- tetragonal MgVPCl in #123, (001) plane strained biaxially by -2.25%, remaining dimensions unchanged: LDA (VWN) net magnetic moment μ 0.00 Bohr magnetons per atom
- Hf4Zr3Mn in Pmm2: LDA net magnetic moment μ 0.42 Bohr magnetons per atom
- rhombohedral Li2Mn3GaO8 in #166, at 16 gigapascals: LAK net magnetic moment μ 0.57 Bohr magnetons per atom
- rhombohedral Sc2TiBiO6 in #146: optB88-vdW net magnetic moment μ 0.10 Bohr magnetons per atom